First-principles data

* LaSc2 (space group P-3m1): r²SCAN ε″ (interband, 3 eV) 8.2, ε″ (interband, 5 eV) 3.5
* Zr4Cu (space group I4/m): r²SCAN ε″ (interband, 3 eV) 16, ε″ (interband, 5 eV) 8.5
* Sc3ZrTi2N6 (space group #12): r²SCAN ε″ (interband, 0.5 eV) 11, ε″ (interband, 0.75 eV) 3.3, ε″ (interband, 1 eV) 4.5, ε″ (interband, 1.25 eV) 3.7, ε″ (interband, 1.5 eV) 2.7, ε″ (interband, 2 eV) 1.7
* Ba2RhIrGa6 (space group C2/m): r²SCAN ε″ (interband, 0.5 eV) 22, ε″ (interband, 0.75 eV) 22, ε″ (interband, 1 eV) 26, ε″ (interband, 1.25 eV) 23, ε″ (interband, 1.5 eV) 24, ε″ (interband, 2 eV) 25
* AgZn3 (space group P63/mmc): r²SCAN ε″ (interband, 3 eV) 16, ε″ (interband, 5 eV) 2.1
* V2MnRu5 (space group I4/mmm): r²SCAN ε″ (interband, 0.5 eV) 135, ε″ (interband, 0.75 eV) 78, ε″ (interband, 1 eV) 55, ε″ (interband, 1.25 eV) 51, ε″ (interband, 1.5 eV) 46, ε″ (interband, 2 eV) 39
* IrPd5 (space group #187): r²SCAN ε″ (interband, 3 eV) 13, ε″ (interband, 5 eV) 5.2
* Ca2Pt2Ag (space group C2/c): r²SCAN ε″ (interband, 3 eV) 9.9, ε″ (interband, 5 eV) 6.7
* NbFe9Al2 (space group #123): r²SCAN ε″ (interband, 0.5 eV) 64, ε″ (interband, 0.75 eV) 59, ε″ (interband, 1 eV) 49, ε″ (interband, 1.25 eV) 46, ε″ (interband, 1.5 eV) 41, ε″ (interband, 2 eV) 32
* CaMgRhGe2 (space group #119): r²SCAN ε″ (interband, 0.5 eV) 54, ε″ (interband, 0.75 eV) 42, ε″ (interband, 1 eV) 23, ε″ (interband, 1.25 eV) 15, ε″ (interband, 1.5 eV) 14, ε″ (interband, 2 eV) 10
* BaTiTe3 (space group C2221): r2SCAN+rVV10 ε″ (interband, 3 eV) 9.3, ε″ (interband, 5 eV) 7.8
* Pd4GeSe8 (space group #166): r²SCAN ε″ (interband, 3 eV) 12, ε″ (interband, 5 eV) 4.7